Compound & Space group & System & Functional & Remark & Surface energy [J/m²] & expt. \\
\hline
GaAs & R$\bar{3}$m & (0001) facet, 13.3 Å thick & WC & doubtful: it includes the strain energy of another functional's geometry & 1.2 & GaAs (F-43m): surface energy = 0.73 J/m² (single crystal, (110) face, indentation bend fracture) \\
AlSb & - & (110) facet, 15.2 Å thick & DFT (PBEsol) & - & 0.6 & - \\
Ta2NbGe6 & C222 & (001) surface, 13.6 Å film & r2SCAN+SOC & doubtful: it includes the strain energy of another functional's geometry & 1.9 & - \\
orthorhombic NiGe & Pnma & (001) surface, 11.7 Å film & DFT (PBEsol) & doubtful: it includes the strain energy of another functional's geometry & 1.6 & - \\
YAl$_{2}$Si$_{2}$ & P$\bar{3}$m1 & (11$\bar{2}$0) facet, 8.4 Å thick & DFT (PBEsol) & - & 1.3 & - \\
rock-salt TiN & Fm-3m & (001) surface, 4.2 Å film & DFT (r2SCAN) & doubtful: it includes the strain energy of another functional's geometry & 1.5 & - \\
Hf$_{2}$ZrTiN$_{4}$ & C2/m & (010) facet, 6.3 Å thick & PET-OMat-S (machine-learned potential) & - & 2.4 & - \\
MgGeN$_{2}$ & R3m & (11$\bar{2}$0) facet, 4.8 Å thick & PET-MAD-S 1.6 (machine-learned potential) & - & 1.5 & - \\